PBEsol run on stannite-type Cu2HgSnSe4, vanadium-for-tin substitution, 1 in 5 finished: total spin magnetic moment of the cell = 0.926 μB, largest on-site spin moment = 1.019 μB
PBEsol run on Cd25Fe2S27 in No. 160, far pair (remark: doubtful: the moment doesn't fit the electron count, so bands are partly filled on this k-mesh) finished: total spin magnetic moment of the cell = 8.75 μB, largest on-site spin moment = 3.505 μB
r2SCAN run on RbAcIn2Br6 in No. 146, zinc-for-indium substitution (Zn_In) (site 1 of 2), 1 in 6 finished: total spin magnetic moment of the cell = 1 μB, largest on-site spin moment = 0.359 μB
r2SCAN run on In2Al2AsSb3 in P-4m2, neutral Sb-on-In antisite, 32-atom cell finished: total spin magnetic moment of the cell = 0.000 μB, largest on-site spin moment = 0.000 μB